Simulation summary

When As substituting for Si at the coincidence interface of tetragonal MoSi2(110) with β-Si3N4(0001) (interfacial solute density of one atom per 0.53 nm², 3:1 surface cells in coincidence at 29.9°, Si₃N₄ side strained by 3.1% and 2.8%) is calculated with r²SCAN (remark: this method missed its lab check; an idealized interface, with no sites tried inside the Si3N4; the fracture surfaces are metastable), the Rice-Wang change in the work of separation per solute atom (negative if embrittling) (solute on the MoSi2 fracture surface) is 0.12 eV and the change in the work of separation per area (solute on the MoSi2 fracture surface) is 0.04 J/m². When a C atom (bonded to 2 C and N, and to Ru of the surface; C-C 1.42 to 1.44 Å, C-N 1.42 Å, C-surface Ru 2.35 Å) of intact adsorbed benzotriazole on bare Ru(0001) surface (adsorbed at a surface density of 0.99 × 10¹⁴ per cm²) is calculated with RPBE ΔSCF on r2SCAN+rVV10 geometries (remark: its lab check passed, but had no case like this), the core-level C 1s binding energy (from the Fermi level, calibrated to one measured line) is 285.49 eV. When an additional ruthenium atom in the amorphous Si₃N₄ matrix (charge -1, Fermi level at the gap centre, ⟨lowest-energy site⟩ averaged over the simulation cells) is calculated with PBEsol on r2SCAN geometries (remark: not checked against measurements; a learned potential made the glass; the guest binds to a flaw of the glass in some cells), the solution energy (against bulk Ru) is 2.66 eV and the solution energy (against a free Ru atom) is -5.11 eV. When the complex stacking fault (CSF) on (111) in AlTi (P4/mmm) (one half-crystal displaced by 1/6[2̄11] relative to the other) is calculated with r²SCAN (remark: this method missed its lab check; a lower, probably false magnetic state was set aside), the fault energy is 393 mJ/m². When gaseous Mo(NEtMe)5 is calculated with PBE0-D3(BJ), the dipole moment is 1.55 D, the HOMO energy is -4.29 eV, the calculated HOMO-LUMO gap is 2.90 eV, the zero-point energy is 1452.0 kJ/mol, the standard entropy at 298 K is 793 J/(mol K) and the harmonic wavenumber of the strongest infrared band is 1017 cm-1. When the transfer of one nitrogen atom from adsorbed MoN(CO)₂ to the Mo/N-terminated β-Mo₂N(001) surface to leave adsorbed Mo(CO)₂ is calculated with harmonic transition-state theory on RPBE//rev-vdW-DF2 (remark: the barrier may be far too high, as the path may not begin at the reactant's lowest pose), the log10 of the forward rate constant in s⁻¹ (200 °C) is 1.8, the log10 of the forward rate constant in s⁻¹ (300 °C) is 3.7 and the log10 of the forward rate constant in s⁻¹ (400 °C) is 5.1. When Te-doped rutile TiO₂ (1 Te replacing Ti in 8 formula units) (stress-free, space group Cm, the ideal rutile cell's axes a ≤ b) is calculated with PBEsol on r2SCAN+rVV10 geometries (remark: not checked against measurements), the mean Born effective charge of Ti along a is 6.03 e, the mean Born effective charge of Ti along b is 6.03 e, the mean Born effective charge of Ti along c is 7.75 e, the mean Born effective charge of Te along a is 6.13 e, the mean Born effective charge of Te along b is 6.13 e and the mean Born effective charge of Te along c is 7.98 e. When the aqueous reaction of the H₂PO₄⁻ ion with Al(OH)₂(H₂O)–OSi(OH)₃ (a molecular model of aluminum silicate) to cleave the Al–O linkage (3 additional explicit waters, etchant concentration 1 mol/L, via initial coordination of the entering group to the metal) is calculated with ωB97M-V/C-PCM//B3LYP-D4 (remark: this method missed its lab check; the change with temperature is unreliable; the metal has fewer neighbors than in many solids, so may react far more easily than its film; the metal may hold too few waters; ωB97M-V's barriers on metals are below measured ones; forms with a further bridge, which can be much lower, were left out), the log10 of the Eyring rate per bond in s⁻¹ (80 °C, 1 mol/L of etchant) is 4.5 and the log10 of the Eyring rate per bond in s⁻¹ (160 °C, 1 mol/L of etchant) is 6.0. When H2 adsorbed on amorphous Si3N4 with 4.3 NH2 and 4.3 NH per nm², carrying the product of Ru(chd)(CO)3 → Ru(chd)(CO)2* + CO (1.16 nm² cell) is calculated with r2SCAN+rVV10 (remark: one patch of a glass that a learned potential made; the slab has a lower form), the change in the cell's dipole moment on adsorption (positive if its positive end points outward) is 0.43 e Å, the zero-point correction to the adsorption energy is 0.07 eV and the harmonic entropy of adsorption (250 °C, 1 bar) is -79 J/(mol K). We ran r2SCAN ΔSCF on r2SCAN+rVV10 geometries on a C atom (bonded to 3 H and C) of intact adsorbed BuSH on bare Rh(111) surface (adsorbed at a surface density of 1.01 × 10¹⁴ per cm²) (remark: its lab check passed, but had no case like this; at best metastable, as a reacted form is lower) and found that its core-level C 1s binding energy (from the Fermi level, calibrated to one measured line) is 284.40 eV. We ran HSE06 on r2SCAN geometries on an O atom (bonded to 4 In; 2.63 Å from the defect) at an O vacancy (charge 0; the missing O was bonded to 2 In and 1 Ga; nearest metals In at 1.5 Å, In at 1.6 Å, Ga at 2.9 Å, Ga at 3.1 Å and In at 3.4 Å) in amorphous multicomponent oxide with In, Ga and Zn cations in a mole ratio of 3:1:2 (remark: such values missed their lab check; a learned potential made the glass; it may ionize in a larger cell; includes a lasting rearrangement of the glass) and found that its quadrupole coupling C_Q of ¹⁷O is -2.18 MHz. When N on O's site in amorphous In-Ga-Zn oxide (In:Ga:Zn = 5:1:6) (mean over sites) is calculated with r²SCAN (remark: a learned potential made the glass; not checked against measurements, and a related check on crystals missed; a single hole may be bound too weakly), the effective correlation energy U is 0.25 eV. We ran transition-state theory on HSE06-D3(BJ)//r2SCAN+rVV10 on the reaction GeH4(g) → GeH3* + H* (dissociative adsorption) at the two atoms of one dimer (bare Si and bare Si) on clean Si(001)-2×1, with one P atom in the nearest like top site that isn't bonded to the site (2.36 nm² cell) (remark: r2SCAN+rVV10 missed its lab check on barriers) and found that its log10 of the rate of crossing the barrier in s⁻¹ (from the gas at 1 Torr, per free site, 400 °C) is 3.7, its log10 of the rate of crossing the barrier in s⁻¹ (from the gas at 1 Torr, per free site, 600 °C) is 3.6, its log10 of the rate of crossing the barrier in s⁻¹ (from the gas at 1 Torr, per free site, 800 °C) is 3.5, its log10 of the rate of crossing the barrier in s⁻¹ (from the gas at 1 Torr, per free site, 1000 °C) is 3.5, its log10 of the rate constant of crossing the barrier in s⁻¹ (from the adsorbed state, 400 °C) is 10.0 and its log10 of the rate constant of crossing the barrier in s⁻¹ (from the adsorbed state, 600 °C) is 10.5. When an Ir(243) slab (Fm3̄m) (unreconstructed (111) vicinal) is calculated with r2SCAN+rVV10 on rescaled PBEsol geometries (remark: not checked against measurements), the work function is 5.28 eV. Measurements on Ir (fcc, Fm-3m) find a work function of 5.3 eV (polycrystal). We ran RPBE//rev-vdW-DF2 on the reaction WBr5* + SiI3* → WBr4* + SiBrI3* on Si-terminated tetragonal WSi2(112) (remark: only an estimate, as no saddle converged) and found that its activation barrier from the separately adsorbed reactants is 1.27 eV. We ran optB88-vdW//r2SCAN+rVV10 on the reaction [C2H5O]* + HfCl4 → Cl* + [C2H5O]HfCl3 at a full inhibitor layer of ethanol (bound by EtOH → C2H5O* + ½ H2; 5.9 per nm²) on pristine Mo(110) (supercell area of 1.54 nm²) (remark: not checked against measurements; the top may be a constrained point on the way into the layer) and found that its transition-state energy (relative to the separated reactants) is 0.44 eV. We ran r2SCAN+rVV10 on non-polar orthorhombic (Pbcn) Hf0.5Zr0.5O2 with Lu on 12.5% of the cation sites and Nb on 12.5% of the cation sites (stress-free, one quasi-random Hf12Zr12Lu4Nb4O64 cell) and found that its effective coordination number of Lu is 5.8, its mean bond length of Lu is 2.185 Å, its effective coordination number of Hf is 5.7, its mean bond length of Hf is 2.080 Å, its effective coordination number of Zr is 5.7 and its mean bond length of Zr is 2.092 Å. We ran B2GP-PLYP-D3(BJ)//ωB97X-D3(BJ) on gaseous Rh(NMe2)3 (name: tris(dimethylamido)rhodium) (remark: not checked against measurements; a structure keeps a stray imaginary mode) and found that its adiabatic ionization energy is 6.58 eV. We ran ωB97M-V without VV10//ωB97X-D3(BJ) on gaseous AlMe3(OMe2) (name: (dimethyl ether)trimethylaluminium) (remark: not checked against measurements) and found that its mean static electronic polarizability is 14.5 Å³. When the gas-phase reaction RuCp2 + SiCl(OSiH3)3 → RuCpCl + Si(OSiH3)3(cyclo[CHCHCHCHCH]) (second reactant: a molecular model of a chloride; surface modeled: silica) is calculated with ωB97X-D3(BJ), the Ru-Cl distance (new bond in the first product) is 2.25 Å, the Ru-Cl Mayer bond order (new bond in the first product) is 0.89, the Hirshfeld charge on the Ru in the first product is 0.32 e, the Si-C distance (new bond in the second product) is 1.87 Å, the Si-C Mayer bond order (new bond in the second product) is 0.98 and the Hirshfeld charge on the Si at the reaction site in the second product is 0.56 e. We ran PBE0-D3(BJ)//ωB97X-D3(BJ) on the gas-phase dissociative ionization e⁻ + InMe2(NMe3) → InMe(NMe3)⁺ + CH3 + 2 e⁻ (remark: not checked against measurements) and found that its thermochemical threshold energy at 0 K is 7.58 eV. When a single gas-phase pair of neutral Ca and Pd atoms (lowest-energy state found, with respect to the isolated atoms) is calculated with scalar-relativistic MP2 (remark: not checked against measurements), the interaction energy (1.3 Å apart) is 27.25 eV, the interaction energy (1.4 Å apart) is 16.03 eV, the interaction energy (1.5 Å apart) is 8.895 eV, the interaction energy (1.6 Å apart) is 4.468 eV, the interaction energy (1.8 Å apart) is 0.156 eV and the interaction energy (2 Å apart) is -1.401 eV. When Cl occupying Ir sites at the coincidence-lattice interface of IrAl(110) against Ta-terminated TaN(0001) (WC structure) (site of lowest segregation energy, one solute atom per 1.14 nm², near-coincidence match of 9:16 surface cells, in-plane rotation 5.9°, misfit accommodated by straining TaN -0.4% and -4.2%) is calculated with r²SCAN (remark: an idealized interface, with no sites tried inside the TaN), the shortest Cl-Ta distance from the solute is 2.33 Å, the shortest Cl-Al distance from the solute is 2.55 Å, the shortest Cl-Ir distance from the solute is 3.10 Å and the Voronoi volume of the Cl solute is 14.9 Å³. When a freestanding Hf₀.₅Zr₀.₅O₂ membrane with (111) faces and 5 cation layers, derived from the monoclinic P21/c polymorph (alternating Hf/Zr planes, 1 extra O in peroxide form per face per 49 Å² cell) is calculated with LDA on r2SCAN+rVV10 geometries (remark: not checked against measurements), the surface energy (mean of both faces, relative to the crystal and free O2 at 0 K) is 1.53 J/m², the energy relative to the bulk monoclinic (P21/c) phase and free O2 at 0 K is 467.8 meV per cation, the energy change from the bare film (per O added as a peroxide, taking up O2, negative if favorable) is -0.148 eV and the magnitude of the difference between its faces' vacuum levels is 0.08 eV.